DFT results

We ran r2SCAN+rVV10 on a free-standing (001) film of 4 cation layers cut from polar orthorhombic (Pca21) Hf0.5Zr0.5O2 (polar axis c, Hf and Zr in alternate planes, with 1 × (F⁻ added on the positive face and O replaced by F on the negative face) per 26 Å² cell) (remark: not checked against measurements) and found that its cation Bader charge averaged over cation layer 1 (layer 1 at the positive polar face) is 2.64 e, its cation Bader charge averaged over cation layer 2 (layer 1 at the positive polar face) is 2.67 e, its cation Bader charge averaged over cation layer 3 (layer 1 at the positive polar face) is 2.67 e and its cation Bader charge averaged over cation layer 4 (layer 1 at the positive polar face) is 2.65 e.